Cu2MgSiSeS3 (Cm); DFT (r2SCAN); average Cu vibrational frequency ω$_{av}$ 115 cm^-1; average Mg vibrational frequency ω$_{av}$ 241 cm^-1; average Si vibrational frequency ω$_{av}$ 375 cm^-1; average Se vibrational frequency ω$_{av}$ 161 cm^-1; average S vibrational frequency ω$_{av}$ 275 cm^-1
SrAl$_4$O$_7$ (strontium dialuminate) (Pmn2$_1$); DFT (r2SCAN); average Sr vibrational frequency ω$_{av}$ 93 cm^-1; average Al vibrational frequency ω$_{av}$ 486 cm^-1; average O vibrational frequency ω$_{av}$ 489 cm^-1
La$_5$Ru$_3$Al$_2$ (I2$_1$3); DFT (r2SCAN); average La vibrational frequency ω$_{av}$ 89 cm^-1; average Ru vibrational frequency ω$_{av}$ 96 cm^-1; average Al vibrational frequency ω$_{av}$ 243 cm^-1
cubic zirconium oxide sulfide; DFT (r2SCAN); average Zr vibrational frequency ω$_{av}$ 202 cm^-1; average O vibrational frequency ω$_{av}$ 435 cm^-1; average S vibrational frequency ω$_{av}$ 269 cm^-1
CdSnAsP (I212121); r2SCAN+rVV10; average Cd vibrational frequency ω$_{av}$ 99 cm^-1; average Sn vibrational frequency ω$_{av}$ 135 cm^-1; average As vibrational frequency ω$_{av}$ 172 cm^-1; average P vibrational frequency ω$_{av}$ 279 cm^-1
PbV2O6 (C2/m); r2SCAN+rVV10; average Pb vibrational frequency ω$_{av}$ 71 cm^-1; average V vibrational frequency ω$_{av}$ 382 cm^-1; average O vibrational frequency ω$_{av}$ 425 cm^-1
BaF (Fddd); DFT (r2SCAN); average Ba vibrational frequency ω$_{av}$ 79 cm^-1; average F vibrational frequency ω$_{av}$ 188 cm^-1
La$_2$CuRhO$_6$ (R-3); DFT (r2SCAN); average La vibrational frequency ω$_{av}$ 121 cm^-1; average Cu vibrational frequency ω$_{av}$ 226 cm^-1; average Rh vibrational frequency ω$_{av}$ 240 cm^-1; average O vibrational frequency ω$_{av}$ 364 cm^-1
GdVO4 (P4/nbm); DFT (r2SCAN); average Gd vibrational frequency ω$_{av}$ 128 cm^-1; average V vibrational frequency ω$_{av}$ 394 cm^-1; average O vibrational frequency ω$_{av}$ 435 cm^-1
Mg$_3$In (P6$_3$/mmc); DFT (r2SCAN); average Mg vibrational frequency ω$_{av}$ 180 cm^-1; average In vibrational frequency ω$_{av}$ 83 cm^-1
Cu$_2$InAlS$_4$ (I-4); DFT (r2SCAN); average Cu vibrational frequency ω$_{av}$ 110 cm^-1; average In vibrational frequency ω$_{av}$ 125 cm^-1; average Al vibrational frequency ω$_{av}$ 324 cm^-1; average S vibrational frequency ω$_{av}$ 273 cm^-1
Ga$_5$As$_3$Se$_3$ (Pmm2); r2SCAN+rVV10; average Ga vibrational frequency ω$_{av}$ 177 cm^-1; average As vibrational frequency ω$_{av}$ 191 cm^-1; average Se vibrational frequency ω$_{av}$ 147 cm^-1
Zn$_2$CoO$_4$ (P4$_1$22); r2SCAN+U; average Zn vibrational frequency ω$_{av}$ 185 cm^-1; average Co vibrational frequency ω$_{av}$ 345 cm^-1; average O vibrational frequency ω$_{av}$ 464 cm^-1
ZnTeO$_4$ (C2/c); DFT (r2SCAN); average Zn vibrational frequency ω$_{av}$ 171 cm^-1; average Te vibrational frequency ω$_{av}$ 252 cm^-1; average O vibrational frequency ω$_{av}$ 466 cm^-1
Rb4PbO4 (P-1); DFT (r2SCAN); average Rb vibrational frequency ω$_{av}$ 83 cm^-1; average Pb vibrational frequency ω$_{av}$ 117 cm^-1; average O vibrational frequency ω$_{av}$ 298 cm^-1
Ca$_3$Cr$_2$O$_7$ (Cmc2$_1$); r2SCAN+U; average Ca vibrational frequency ω$_{av}$ 208 cm^-1; average Cr vibrational frequency ω$_{av}$ 325 cm^-1; average O vibrational frequency ω$_{av}$ 416 cm^-1